We ran HSE06 hybrid DFT on a film, in (001) orientation, of La₃RhSe₂ (~9 Å thick, indexed on the ordered crystal's axes, outermost Se replaced by Te) and found that its theoretical bandgap energy is 0.00 eV.

We ran r2SCAN meta-GGA on the TiPdNiAl(110) surface (F4̄3m) (film 10.6 angstroms in thickness) and found that its surface energy is 1.73 J m-2.

We ran DFT (PBEsol) on V₃Cr (P4/mmm) and found that its D(E) averaged from about 0.4 eV below to about 0.4 eV above EF is 1.343 states/eV per atom.

We ran DFT (PBEsol) on the Zn₅S₂SeTe₂(010) surface (Cm) (film 8.1 angstroms in thickness) and found that its VBM depth below vacuum is 5.59 eV.